Computed values

| compound | case | method | remark | log10 of the prefactor of the reaction from the adsorbed state in s⁻¹ (250 °C) | log10 of the rate constant of the reaction from the adsorbed state in s⁻¹ (250 °C) |
|---|---|---|---|---|---|
| amorphous SiO2 with 4.1 OH/nm² | reaction O-H* + Ru(EtCp)2 → O-Ru(EtCp)* + EtCpH (Ru(EtCp)2 = bis(ethylcyclopentadienyl)ruthenium) at a full inhibitor layer of butyltrihydroxysilane (bound by Si(nBu)(OH)3 + H* → SiC4H11O2* + H2O; 2.8 per nm²), cell footprint 1.45 nm², gas pressure set to 10 Pa | transition-state theory on r2SCAN+rVV10 | not checked against measurements; from a constrained structure, not a true saddle; one patch of a glass that a learned potential made; the slab has a lower form; with estimated vibrations | 11.1 | -18.0 |
| bare Ru(0001) | reaction [C3H9OSi]* + Hf(NMe2)4 → NMe2* + [C3H9OSi]Hf(NMe2)3* (Hf(NMe2)4 = tetrakis(dimethylamido)hafnium) at a full inhibitor layer of methoxytrimethylsilane (bound by SiMe3(OMe) → SiC4H11O* + ½ H2; 2.5 per nm²), 1.57 nm² cell, gas at 10 Pa | transition-state theory on r2SCAN+rVV10 | not checked against measurements; from a constrained structure, not a true saddle; with estimated vibrations | 8.6 | -1.4 |